| formula | symmetry | theory | formation energy per atom [eV per atom] |
|---|---|---|---|
| hexagonal perovskite CsMgCl3 | - | DFT-r2SCAN | -2.28 |
| KScBr4 | P2/c, monoclinic | DFT-r2SCAN | -1.96 |
| Na5LiO3 | Cmme, orthorhombic | DFT-PBE | -1.26 |
| tetragonal LiYO2 | I41/amd | r2SCAN+U | -3.22 |
| Cu2PO4 | C2/c, monoclinic | DFT-r2SCAN | -1.49 |
| NaCaSb | Pnma, orthorhombic | DFT-r2SCAN | -0.93 |
| CsNaZrF6 | F-43m | DFT-r2SCAN | -3.64 |
| Cs3LaI6 | P4_2/m, tetragonal | r2SCAN+rVV10 | -1.81 |